rhenium atom replacing molybdenum in a free-standing 2H-MoS2 monolayer
functional: r²SCAN+rVV10
remark: depends on the cell's size; not checked against measurements
neutral defect formation energy referenced to hcp Re and bcc Mo: 1.94 eV

substitutional Co–S vacancy complex, with Co at the W site, in freestanding monolayer 2H-WS2
functional: r²SCAN+rVV10
remark: a lower bound, as the guest's own compounds aren't counted; not checked against measurements
formation enthalpy of the neutral defect, ΔH_f(q = 0), W-rich, Co chemical potential set by hcp Co: 4.04 eV
formation enthalpy of the neutral defect, ΔH_f(q = 0), S-rich, Co chemical potential set by hcp Co: 2.77 eV

Sc adsorbed on free-standing single-layer 2H-WSe2
functional: r²SCAN+rVV10
remark: the same atoms are lower as another defect; not checked against measurements
neutral formation energy referenced to hcp Sc: 2.57 eV

As atom occupying the N lattice site of a freestanding h-BN single layer
functional: HSE06
remark: depends on the cell's size; a lower bound, as the guest's own compounds aren't counted; not checked against measurements
defect formation energy in the neutral charge state, B-rich limit, elemental solid As reference: 2.14 eV
defect formation energy in the neutral charge state, N-rich limit, elemental solid As reference: 4.81 eV

iridium atom replacing molybdenum in a free-standing 2H-MoSe2 monolayer
functional: rev-vdW-DF2
remark: a lower bound, as the guest's own compounds aren't counted; not checked against measurements
E^f(q = 0) at the Mo-rich limit, Ir chemical potential set by bulk fcc Ir: 3.31 eV
E^f(q = 0) at the Se-rich limit, Ir chemical potential set by bulk fcc Ir: 1.46 eV

adsorbed F atom on suspended monolayer GeS with the puckered, black-phosphorus-like structure
functional: rev-vdW-DF2
remark: not checked against measurements
uncharged-defect formation energy (μ from F2 gas): -2.29 eV